DFT results

According to r²SCAN, Zr2CuN (P63/mmc) has a density of 6.97 g/cm³, an energy above competing phases of 202 meV/atom, a cohesive energy of 5.92 eV/atom and a states at Fermi level of 0.67 per eV per atom.
At the r²SCAN level, Cu3FeS4 (I-42m) shows a density of 4.41 g/cm³, an energy above competing phases of 5 meV/atom, a cohesive energy of 3.93 eV/atom and a states at Fermi level of 0.47 per eV per atom. Experimentally, Cu3FeS4 (idaite) has a density of 4.2 g/cm³ (specific gravity).
At the r2SCAN+U+rVV10 level, CuSiO₃ (Pmma, No. 51) shows a density of 3.70 g/cm³ and an energy above competing phases of 64 meV/atom.
At the r2SCAN+rVV10 level, Mg₅In₄Ga₂O₈(PO₄)₄ (C2/m, No. 12) shows a density of 4.83 g/cm³, an energy above competing phases of 40 meV/atom and a cohesive energy of 5.27 eV/atom.
At the r²SCAN level, Ta36InSi17C18 (R3m) shows a density of 12.22 g/cm³, an energy above competing phases of 85 meV/atom, a cohesive energy of 7.57 eV/atom and a states at Fermi level of 0.30 per eV per atom.
At the r2SCAN+rVV10 level, NiMnF8 (Imm2) shows a density of 4.12 g/cm³ and a cohesive energy of 3.66 eV/atom.
At the r²SCAN level, Ca₃Lu₂Ge₅ (Pbcm, No. 57) shows a density of 6.02 g/cm³, an energy above competing phases of 21 meV/atom, a cohesive energy of 4.21 eV/atom and a states at Fermi level of 0.36 per eV per atom.
At the r²SCAN level, AuScW₂O₈ (C2/c, No. 15) shows a density of 8.10 g/cm³, an energy above competing phases of 68 meV/atom and a cohesive energy of 6.15 eV/atom.
According to r²SCAN, Ti2InN (P63/mmc) has a density of 6.52 g/cm³, an energy above competing phases of -52 meV/atom, a cohesive energy of 5.35 eV/atom and a states at Fermi level of 0.54 per eV per atom. In experiments on it, the density is 6.54 g/cm³ (hexagonal, X-ray density).
At the r2SCAN+rVV10 level, CaPbCdF₆ (P-3m1, No. 164) shows a density of 6.09 g/cm³, an energy above competing phases of 26 meV/atom and a cohesive energy of 4.44 eV/atom.
According to r2SCANh, Ti₁₅Sn₄WO₄₀ (P1, No. 1) has a density of 5.19 g/cm³.
According to r²SCAN, LiNi₃O₆ (C2/m, No. 12) has a density of 4.66 g/cm³, an energy above competing phases of 23 meV/atom and a cohesive energy of 4.44 eV/atom.
At the r²SCAN level, Mn₆Ge (P-1, No. 2) shows a density of 6.63 g/cm³, an energy above competing phases of 48 meV/atom, a cohesive energy of 3.37 eV/atom and a states at Fermi level of 0.71 per eV per atom.
According to r2SCAN+rVV10, PbSiO₃ (C2/c, No. 15) has a density of 6.22 g/cm³, an energy above competing phases of 57 meV/atom and a cohesive energy of 5.64 eV/atom. Experiment gives PbSiO3 (P2/c) a density of 6.49 g/cm³ (crystalline).
According to r²SCAN, Zr3BeSi3 (Cmcm) has a density of 5.30 g/cm³, an energy above competing phases of 69 meV/atom, a cohesive energy of 5.81 eV/atom and a states at Fermi level of 0.19 per eV per atom.
According to r²SCAN, Ni10CuZn7TlTe2 (I4mm) has a density of 8.71 g/cm³, a cohesive energy of 3.40 eV/atom and a states at Fermi level of 0.494 per eV per atom.
According to r²SCAN, SrWN₂ (P6₃/mmc, No. 194) has a density of 10.12 g/cm³, an energy above competing phases of 184 meV/atom and a cohesive energy of 5.62 eV/atom.
According to GGA-PBEsol, YFe₂₄Ni₂₃ (Fmmm, No. 69) has a density of 8.69 g/cm³, an energy above competing phases of 81 meV/atom and a states at Fermi level of 0.65 per eV per atom.
According to r2SCAN+rVV10, CsLiZn₁₂Al₂ (Amm2, No. 38) has a density of 5.70 g/cm³, a cohesive energy of 1.91 eV/atom and a states at Fermi level of 0.242 per eV per atom.
According to r2SCAN+rVV10, CsAgTe (P-1, No. 2) (no spin) has a density of 5.29 g/cm³ and a cohesive energy of 2.89 eV/atom.
According to r2SCAN+rVV10, Ba₂AgC₁₂Bi₂ (Pmma, No. 51) has a density of 5.07 g/cm³, an energy above competing phases of 105 meV/atom, a cohesive energy of 6.35 eV/atom and a states at Fermi level of 0.20 per eV per atom.
According to r²SCAN, FeCo4Pt4 (C2/m) has a density of 14.90 g/cm³, an energy above competing phases of 86 meV/atom, a cohesive energy of 5.26 eV/atom and a states at Fermi level of 0.54 per eV per atom.
At the r2SCAN+rVV10 level, TlLaTe2 (P63/mmc) shows a density of 6.61 g/cm³ and a cohesive energy of 4.21 eV/atom.
According to r²SCAN, Sr3Hf4N7 (P21/m) has a density of 9.14 g/cm³, an energy above competing phases of 32 meV/atom, a cohesive energy of 6.23 eV/atom and a states at Fermi level of 0.13 per eV per atom.
At the r²SCAN level, GaTi₃N₃ (P4/nmm, No. 129) shows a density of 5.40 g/cm³, an energy above competing phases of 128 meV/atom, a cohesive energy of 6.00 eV/atom and a states at Fermi level of 0.37 per eV per atom.
According to r²SCAN, ScHf₅O₁₁(OH) (P2₁/c, No. 14) has a density of 9.01 g/cm³, an energy above competing phases of 10 meV/atom and a cohesive energy of 7.39 eV/atom.
At the r²SCAN level, fluorite-type PtGa₂ (Fm-3m, No. 225) shows a density of 10.63 g/cm³, a cohesive energy of 4.42 eV/atom and a states at Fermi level of 0.356 per eV per atom.
According to r²SCAN, BaMgSi (P4/nmm, No. 129) has a density of 3.70 g/cm³, an energy above competing phases of -98 meV/atom, a cohesive energy of 3.28 eV/atom and a states at Fermi level of 0.08 per eV per atom. In experiments on BaMgSi (P4/nmm), the density is 3.81 g/cm³ (anti-PbFCl type, directly measured density).
According to r²SCAN, SrMg₃₀B₄₂ (P-62m, No. 189) has a density of 2.40 g/cm³, an energy above competing phases of 41 meV/atom, a cohesive energy of 4.43 eV/atom and a states at Fermi level of 0.26 per eV per atom.
According to r²SCAN, K₁₆Mo₇O₂₉ (Pm, No. 6) has a density of 2.89 g/cm³, an energy above competing phases of 41 meV/atom and a cohesive energy of 4.80 eV/atom.
At the r²SCAN level, AlVO₄ (P-1, No. 2) shows a density of 3.33 g/cm³, an energy above competing phases of -34 meV/atom and a cohesive energy of 6.13 eV/atom.
At the r²SCAN level, Hf₂TaW₃ (P-3m1, No. 164) shows a density of 16.98 g/cm³, an energy above competing phases of 273 meV/atom, a cohesive energy of 7.30 eV/atom and a states at Fermi level of 1.12 per eV per atom.